Computed values

formula	symmetry	case	functional	remark	result
ordered Hf0.5Ti0.5SeTe	P2/m	+2% uniaxial strain along [010]	HSE06+D3(BJ)	-	lowest optical phonon at the zone centre (negative if imaginary) -130.6 cm⁻¹
alpha-VIr	Cmmm	-1.5% uniaxial strain along [100], other dimensions held	DFT (PBEsol)	-	lowest optical phonon at the zone centre (negative if imaginary) 124.7 cm⁻¹
Sc4Ba3O9	R-3	-	r2SCAN meta-GGA	doubtful: the cell's symmetry or starting geometry may have kept it from a lower structure	lowest optical phonon at the zone centre (negative if imaginary) -56.16 cm⁻¹; mean electronic relative permittivity 4.330
ThAgLiCs2O4	Cm	-	DFT (PBEsol)	-	lowest optical phonon at the zone centre (negative if imaginary) 47.53 cm⁻¹; mean electronic relative permittivity 4.406; long-wavelength refractive index (mean over directions) 2.099